DFT results

CoTiO2Br2, free-standing 2D crystal, uniaxial ΔL/L0 = +1% along the in-plane direction orthogonal to a shortest lattice vector by GGA-PBEsol => in-plane transverse strain -0.328 %
SnPtS3Se, free-standing 2D crystal, uniaxial strain of +3% parallel to the shortest primitive vector by GGA-PBE => in-plane transverse strain -0.585 %
HfZrSe4, free-standing 2D crystal, uniaxial strain of -3% parallel to the shortest primitive vector by GGA-PBEsol => in-plane transverse strain 0.549 %
TaMoSeTe3, free-standing 2D crystal, uniaxial ΔL/L0 = +2% along the in-plane direction orthogonal to a shortest lattice vector by r²SCAN => in-plane transverse strain -0.289 %
VSnSe4, sheet, +1% uniaxial strain in its plane, at right angles to a shortest lattice vector by GGA-PBEsol => in-plane transverse strain -0.228 %
Mo2ReS5Se, sheet, -2% uniaxial strain along a shortest lattice vector by GGA-PBEsol => in-plane transverse strain 0.391 %
PTeAsSe2, free-standing 2D crystal, uniaxial ΔL/L0 = +6% along the in-plane direction orthogonal to a shortest lattice vector by GGA-PBE => in-plane transverse strain -0.586 %
WMoSe4, sheet, -0.75% uniaxial strain in its plane, at right angles to a shortest lattice vector by GGA-PBEsol => in-plane transverse strain 0.147 %
HfSnSe2Te2, free-standing 2D crystal, uniaxial ΔL/L0 = +2% along the in-plane direction orthogonal to a shortest lattice vector by GGA-PBE => in-plane transverse strain -0.522 %
MoVS4, free-standing 2D crystal, uniaxial ΔL/L0 = +0.8% along the in-plane direction orthogonal to a shortest lattice vector by GGA-PBEsol => in-plane transverse strain -0.190 %
HfTiS2Se2, free-standing 2D crystal, uniaxial strain of +1.6% parallel to the shortest primitive vector by GGA-PBE => in-plane transverse strain -0.335 %
HfPt2SSe5, free-standing 2D crystal, uniaxial strain of -1% parallel to the shortest primitive vector by GGA-PBE => in-plane transverse strain 0.258 %
NbW3S8, sheet, +1.2% uniaxial strain along a shortest lattice vector by GGA-PBEsol => in-plane transverse strain -0.286 %
Hf2TiSnS8, free-standing 2D crystal, uniaxial ΔL/L0 = +1.5% along the in-plane direction orthogonal to a shortest lattice vector by GGA-PBEsol => in-plane transverse strain -0.259 %
WMoS4, free-standing 2D crystal, uniaxial strain of +1.5% parallel to the shortest primitive vector by GGA-PBE => in-plane transverse strain -0.352 %
AgInI2, free-standing 2D crystal, uniaxial strain of +1.6% parallel to the shortest primitive vector by GGA-PBE => in-plane transverse strain -0.101 %
Y2C2IBr, free-standing 2D crystal, uniaxial ΔL/L0 = +3% along the in-plane direction orthogonal to a shortest lattice vector by GGA-PBE => in-plane transverse strain -0.251 %
Hf2Zr2Se4Te3S, free-standing 2D crystal, uniaxial strain of +1% parallel to the shortest primitive vector by GGA-PBEsol => in-plane transverse strain -0.245 %
HfVSe4, free-standing 2D crystal, uniaxial strain of -1% parallel to the shortest primitive vector by GGA-PBEsol => in-plane transverse strain 0.162 %
FeTaSe4, free-standing 2D crystal, uniaxial strain of +1.2% parallel to the shortest primitive vector by GGA-PBE => in-plane transverse strain -0.323 %
HfSnS2Te2, free-standing 2D crystal, uniaxial ΔL/L0 = +1.5% along the in-plane direction orthogonal to a shortest lattice vector by GGA-PBEsol => in-plane transverse strain -0.505 %